| compound | space group | system | theory | remark | result |
|---|---|---|---|---|---|
| thermal ALD of NiSi2 on Si-terminated NiSi2(111) from Ni(iPr-dad)2, then SiCl4, then H2 | - | doses: 10 Pa for 2 s then 100 Pa for 10 s then 100 Pa for 10 s, with 5 s purges, iPr-dad: 1,4-diisopropyl-1,4-diazabutadiene | a mean-field microkinetic model on r2SCAN+rVV10//rev-vdW-DF2 (worse than guessing on published processes) | this model missed its lab check; growth from the precursor alone may be false; the model has no sink for the precursor's carbon, so any that stays limits growth; no growth of NiSi2, with solid C favoured; that may be false, as this functional puts deposition too far uphill; not yet steady | net growth per cycle of nickel at a deposition temperature of 300 °C 0.036 atoms/nm²; net growth per cycle of silicon at a deposition temperature of 300 °C 0.00 atoms/nm² |
| SiCl4 on clean Ge(100)-p(2×2) with buckled dimers | - | 0.78 intact molecules per nm² | HSE06-D3//r2SCAN+rVV10 | the same calculation in r2SCAN+rVV10 missed its lab check; at best metastable, as a reacted form is lower in r2SCAN+rVV10 | electronic adsorption energy ΔE_ads, exothermic negative -0.63 eV |
| aqueous [Ru(C2H3O3)(H2O)4]²⁺ | - | octahedral, doublet, ligand bound by 1 alcohol OH and 1 carboxyl O, protonated at coordinated alcohol O; ligand, in any protonation state: glycolate | B3LYP-D4/C-PCM with no outer waters | - | r(O–H) for the most positive H 0.974 Å; ZPE 420.5 kJ mol⁻¹; coordination number of ruthenium 6 |
| oxygen-deficient Al-doped rutile TiO2 (2 Ti-site Al and 1 O vacancy in 8 f.u.) | - | most stable configuration found, (001)-oriented film, +1% in-plane biaxial strain, Cm symmetry, axes of the ideal rutile cell, a ≤ b, monodomain, fixed strain, 0 K | DFT-LDA | the same calculation in r2SCAN+rVV10 missed its lab check; r2SCAN+rVV10 missed a lab check of how strain shifts anatase's soft mode; undoped rutile TiO2 comes out much too soft | electric-field-induced polarisation at 1 MV/cm along the softer of the two film-normal directions 6.26 μC/cm²; energy-storage density W at 1 MV/cm normal to the film in the softer sense 3.13 J/cm³ |
| third transition state in the aqueous cleavage of the Si-O bond of Si(OH)3-OPO(OH)2 (a cluster model of phosphosilicate glass) by water | - | 3 further explicit waters, in pure water, associative path; at this point: Si-O breaks | ωB97M-V/SMD//B3LYP-D4 | - | Wiberg index of the scissile Si–O bond to the leaving group 0.26; IAO-derived charge of the silicon center 1.91 e; IAO atomic charge on the departing O atom -1.00 e |
| cubic boron arsenide | F-43m, No. 216 | intrinsic SF on (111), p = 2×10²⁰ cm⁻³ | r2SCAN meta-GGA | - | excess volume per unit fault area, ΔV/A 0.052 Å |
| tetragonal LaOs2Si2 (lanthanum osmium silicide) | I4/mmm, No. 139 | cell and coordinates from the r²SCAN meta-GGA | r2SCAN + SOC | - | a-axis ρ₀λ figure of merit in the constant-mean-free-path approximation 22.3 ×10⁻¹⁶ Ω m²; ρλ along the c axis at constant λ 10.6 ×10⁻¹⁶ Ω m²; constant-mean-free-path ρλ (harmonic mean over the three principal axes) 16.3 ×10⁻¹⁶ Ω m² |
| gas-phase DEA channel TeO(OH) + e⁻ → TeO + OH⁻ | - | - | r2SCAN-D4//ωB97X-D3(BJ) | not checked against measurements | thermodynamic threshold (T = 0 K) 1.06 eV |
| OH⁺ + Be + 2e⁻ fragmentation channel of gas-phase Be(OH) under electron ionization | - | - | r2SCAN-D4//ωB97X-D3(BJ) | not checked against measurements | thermodynamic threshold (T = 0 K) 17.82 eV |
| Sb-substituted C54-TiSi2(111) (Si-terminated, one Si → Sb, site depth 3.1 Å) | - | lattice parameters a < b < c | r2SCAN+rVV10 on rescaled rev-vdW-DF2 geometries | the same calculation in rev-vdW-DF2 missed its lab check on pure metals; the clean surface is partly reconstructed | substitutional incorporation energy (Sb source: gaseous SbH3 minus 3/2 H2, Si sink: crystalline Si) -0.18 eV; segregation energy ΔE_seg referenced to a like site 4.4 Å beneath the surface (negative values favour this site) -0.03 eV |
| low-density amorphous SiO2 | - | one H2O molecule | r2SCAN on r2SCAN+rVV10 geometries | not checked against measurements; the glass is a bond-switching model; in some cells what the saddle joins is unconfirmed, or a lower path may be missing, or the top is approximate, as no saddle converged, or one of the path's saddles is unconfirmed, so the barrier may be too low | overall permeation barrier along the optimal minimum-energy path (MEP) through the glass, referenced to the isolated gas species (5-cell median) -0.16 eV; median of ETS − E_min for diffusion over 5 cells (TS: highest point of the easiest path through the glass, min: lowest-energy site) 0.22 eV |
| D011 Al3Ni | - | grain-boundary-free, perfectly rough surfaces (p = 0), orientationally averaged | r2SCAN + a Boltzmann size-effect model | not checked against measurements; its bulk resistivity comes from a calculation that missed its lab check | 295 K resistivity of a square nanowire, 5 nm × 5 nm cross-section 45.8 μΩ-cm; 295 K resistivity of a square nanowire, 10 nm × 10 nm cross-section 29.8 μΩ-cm; 295 K resistivity of a square nanowire, 20 nm × 20 nm cross-section 21.6 μΩ-cm; 295 K resistivity of a square nanowire, 50 nm × 50 nm cross-section 16.7 μΩ-cm |
| thermal ALD of Al3Ti on Al-terminated Al3Ti(110) from Ti(N(CH3)2)3Cp, then AlH3(N(CH3)3) | - | doses: 10 Pa for 2 s then 100 Pa for 10 s, with 5 s purges | a mean-field microkinetic model on rev-vdW-DF2 (worse than guessing on published processes) | this model missed its lab check; the model has no sink for the precursor's carbon, so any that stays limits growth; saturation is unsure, as dense layers rebuild the surface; the cycles deposit an excess of the co-reactant's metal, with solid Al4C3 favoured; the co-reactant alone keeps depositing its own metal | net growth per cycle of aluminum at a deposition temperature of 100 °C 680000 atoms/nm²; net growth per cycle of titanium at a deposition temperature of 100 °C 0.00 atoms/nm² |
| beta-Si3N4 | P63/m | Fe on Si's site | DD-RSH-CAM | this method missed its lab check on levels | photoluminescence linewidth at 300 K for recombination of a valence-band hole with the defect in charge state -2 0.67 eV |
| Ru(cyclo[CCHCHCHCHCH])(chd) adsorbed on Ru(0001) precovered with 7.5 CO per nm² | - | 1.59 nm² cell, chd: 1,3-cyclohexadiene | rev-vdW-DF2 | - | net QTAIM charge on the adsorbate 0.22 e; adsorption-induced work function change -0.80 eV; top harmonic vibrational frequency of the adsorbed species 3145 cm-1 |
| O vacancy with added H and F near the interface of amorphous Al2O3 on amorphous InGaZn4O7 | - | 0.1 Å into the a-Al2O3 from interface 1 | HISS | one site in one model; a nearby site is lower; a lower state of another sort isn't counted; a lower structure may be missing; not checked against measurements | defect passivation energy versus isolated H2 and F2 molecules, negative if exothermic, EF at mid-gap of amorphous InGaZn4O7 -6.00 eV; passivation reaction energy (negative if exothermic) from HF (Fermi level at mid-gap of amorphous InGaZn4O7) -2.96 eV |
| gaseous SiMe3(NEtMe) | - | name: (ethylmethylamino)trimethylsilane | ωB97M-V without VV10//ωB97X-D3(BJ) | - | molecular dipole moment 0.35 D |
| hexagonal cobalt | P63/mmc, No. 194 | freestanding 0.74 nm (11-20) film, 6 ML thick | DFT (PBEsol) | not checked against measurements | excess energy with respect to bulk at 0 K 0.517 eV atom⁻¹; energy relative to bulk, normalised to the nominal surface area (T = 0 K) 2.95 J/m^2 |
| the gas-phase dissociative ionization e⁻ + AuMe2(PMe3) → AuMe2⁺ + PMe3 + 2 e⁻ | - | - | PBE0-D3(BJ)//ωB97X-D3(BJ) | not checked against measurements | thermodynamic threshold (T = 0 K) 8.59 eV |
| cubic rhodium | Fm-3m, No. 225 | P interstitial (P_i), minimum-energy position, CN = 6 (P–Rh), via dissociation of PH3 into dissolved P and free H2 | r2SCAN meta-GGA | not checked against measurements | solution energy without ZPE correction 0.74 eV; E_sol (with ZPE) 0.58 eV |
| Si(100)-(2×1), with one H on each dimer atom | - | band of the umbrella of CH3 bonded to O (mixed with the antisymmetric deformation of CH3 bonded to O; 3 modes per cell) at the reacting site after the step Si-H* + Si(nPr)(OMe)3 → Si-Si(nPr)(OMe)2* + MeOH, 1.2 nm² cell | r2SCAN+rVV10 | not checked against measurements; this method's intensities are noisy on Si and Ge, and weak ones by twofold or more; the product may have lower forms | per-cell infrared absorption intensity for light polarized normal to the surface 1.0 km/mol |
| gas-phase adduct of RhCl(CO)2 with Si2Cl6 preceding the silylation step that forms Rh(SiCl3)(CO)2 and SiCl4 | - | singlet state | PBE0-D3(BJ)//ωB97X-D3(BJ) | not checked against measurements | enthalpy minus the summed enthalpies of the isolated reactants, all at 298 K -64.2 kJ mol⁻¹ |
| gas-phase reaction Si(OCH3)3(CH2CH2CH3) + Si(O)(OSiH3)3 → Si(OCH3)3(CH2CH2CH2) + Si(OH)(OSiH3)3 | - | second reactant: a molecular model of a non-bridging oxygen, which is an Si-O radical; surface modeled: silica | PBE0-D3(BJ)//ωB97X-D3(BJ) | not checked against measurements | ΔrH(298 K) -86.3 kJ mol⁻¹ |
| elementary step CH3CHCH* + * → CH2CHCH* + H* on θ-CuAl2(001) with Al termination | - | - | r2SCAN+rVV10//rev-vdW-DF2 | not checked against measurements | reaction energy at infinite separation of the adsorbed species 0.55 eV |
| solid Si2I6 | - | molecular crystal, space group R-3, 1 formula unit per primitive cell | rev-vdW-DF2 | - | ρ_calc 4.144 g/cm3; lattice constant a 7.172 Å; lattice constant c 22.063 Å; lowest zone-centre optical phonon wavenumber 28 cm-1 |
| rutile-phase TiO2 with 1 substitutional Zr on the Ti sublattice per 16-formula-unit supercell | - | stress-free, space group Fmmm, the ideal rutile cell's axes a ≤ b, single domain at 0 K and fixed strain | r2SCAN+rVV10 with PBEsol's Born charges and ε∞ | this method missed its lab check; a very soft mode makes the permittivity uncertain along one axis; functionals disagree over twofold along one direction; functionals disagree on whether it's polar; its symmetry isn't settled; undoped rutile TiO2 comes out much too soft | average static permittivity ⟨εs⟩ 2030; static dielectric constant along a 1760; static κ along the b axis 1760; static relative permittivity along the c axis 2580 |
| the reaction CH2NCH* → CHNCH* + H* on Al/Ir-terminated IrAl(110) | - | - | rev-vdW-DF2 | not checked against measurements | reaction energy at infinite separation of the adsorbed species -0.34 eV |
| HfO2 + 3.12 at.% Sr (cation basis), orthorhombic Pbca, antipolar, with 1.56% of O sites empty to balance the dopant charge | - | -3% biaxial strain relative to the polar phase's (111) plane, lowest-energy orientation for this phase, one Hf31SrO63 SQS cell | r2SCAN meta-GGA | not checked against measurements | min(apc, bpc, cpc) 4.965 Å; intermediate pseudocubic lattice parameter 5.041 Å; longest pseudocubic lattice constant 5.186 Å |
| gas-phase oxidative-addition pathway from CuI + NH3 to CuH(NH2)I | - | - | ωB97X-D3(BJ) | a species has a lower, rearranged form; a species is a high-lying triplet, not what would really form | reaction entropy ΔSr (298 K, 1 bar) -106.5 J/(mol K); ΔZPVE from reactants to products -11.0 kJ mol⁻¹ |
| oxygen vacancy (V_O) close to the interface between amorphous Al2O3 and amorphous InGa3Zn2O8 | - | site in the amorphous InGa3Zn2O8 film, 5.0 Å off interface 1, bonds to 2 gallium and 2 zinc | TASK | one site in one model; a metastable level in HSE06; includes a wider rearrangement of the stack; the same calculation in HSE06 missed its lab check | thermodynamic transition level ε(+1/0) relative to the valence band maximum of amorphous InGa3Zn2O8 1.29 eV |
| amorphous InGaZnO_x (In/Ga/Zn molar ratio 1/3/2) | - | In atom (bonded to 5 O; 2.56 Å from the defect) at an O vacancy holding one H (charge +1; as H on metal; the missing O was bonded to 2 In, 1 Ga and 1 Zn; nearest metals Ga at 1.7 Å, In at 2.1 Å, In at 2.6 Å, Zn at 2.6 Å and Ga at 3.7 Å) | r2SCAN meta-GGA | such values missed their lab check, which had only other elements; a learned potential made the glass | ¹¹⁵In quadrupole coupling C_Q (eQV_zz/h) 431 MHz; η (EFG) 0.72 |
| AlCl3 + SiH2 → Al(SiH2Cl)Cl2 (insertion, gas phase) | - | - | PW6B95-D3(BJ)//ωB97X-D3(BJ) | - | ΔrH(298 K) -176.9 kJ mol⁻¹ |